Co4Mn3Pd in No. 115 | DFT (PBEsol) (remark: doubtful) | energy of formation: 0.0 eV/atom
CrN in P-6m2 | TPSS (remark: doubtful: it includes the strain energy of another functional's geometry) | energy of formation: -0.5 eV/atom; vs measured: CrN (Fm-3m): formation enthalpy -123.4 kJ/mol, or -0.6395 eV/atom
zeta-CoZn13 | MACE-MPA-0 (machine-learned potential) | energy of formation: -0.1 eV/atom
CoCu3Pd2Sn6 in No. 156 | DFT (PBEsol) | energy of formation: -0.2 eV/atom